DFT results

r2SCAN predicts that a (010) slab of Eu2Rh5B4 (europium rhodium boride) (Fmmm) (terminated by Eu2Rh over 2 B and, on the other side, terminated by 2 B over 4 Rh) has a mean surface energy of 1.71 J/m² and a mean tensile surface stress averaged over directions of 0.4 N/m. r2SCAN gives a (001) slab of Sc-Ru-Ga compound Sc5RuGa4 (P4/mmm) (terminated by Sc over Ru and, on the other side, terminated by Ga over Sc, Ga, Sc, Ga and Sc) a mean surface energy of 1.36 J/m² and a mean tensile surface stress averaged over directions of 1.3 N/m. r²SCAN+rVV10 predicts that a (100) slab of Ba5Bi2P (barium bismuth phosphide) (C2/c) (terminated by Ba over Ba and Bi and, on the other side, terminated by Ba over Bi) has a mean surface energy of 0.54 J/m² and a mean tensile surface stress averaged over directions of 0.6 N/m. r2SCAN predicts that a (001) slab of ordered Sr1.5Ca1.5Au2 (Amm2) (terminated by Sr2Au2 over Au and, on the other side, terminated by Au over Sr) has a mean surface energy of 0.66 J/m² and a mean tensile surface stress averaged over directions of 0.4 N/m.